Task: estimate the DFT (r2SCAN) result for neutral Ta<sub>Nb</sub> in ordered Ta<sub>0.5</sub>Nb<sub>0.5</sub>Mo<sub>3</sub> (#123) (32 atoms per supercell).
Answer: density of states within about 0.4 eV of the Fermi energy 0.487 states/eV per atom